Computed values

[HSE06] monoclinic hafnium oxide, Al replacing Hf next to a Li interstitial defect, charge +1, spin 1/2, about C1 symmetry, nucleus: Li with 5 O at 1.88 to 2.08 Å, 1 Al at 2.41 Å and 2 Hf at 2.76 to 2.84 Å, part of the defect, 1.92 Å from the atom with the most spin: isotropic ⁷Li hyperfine coupling a = -2.49 MHz, axial ⁷Li hyperfine coupling b (A∥ = a + 2b) = 1.99 MHz, quadrupole coupling eQVzz/h of ⁷Li = 0.16 MHz, net spin on the atom (in its Voronoi cell) = -0.004 electrons, net p spin on the atom (in its PAW sphere) = -0.001 electrons